LAK on r2SCAN geometries predicts that an O atom (bonded to 2 In, 1 Ga and 1 Zn; 2.97 Å from the defect) at an O vacancy holding one H (charge -1; as H on metal; the missing O was bonded to 2 In and 1 Ga; nearest metals Ga at 1.7 Å, In at 1.8 Å, In at 2.2 Å, Ga at 3.3 Å and Zn at 3.5 Å) in amorphous InGaZnO4 (cooled at 3 K/ps) (remark: such values missed their lab check; a learned potential made the glass; it may ionize in a larger cell; metals trap two of the electrons, and in HSE06 such forms are almost never as stable as charge +1; the sign means little, as η is near 1) has a C_Q(¹⁷O) of -2.43 MHz.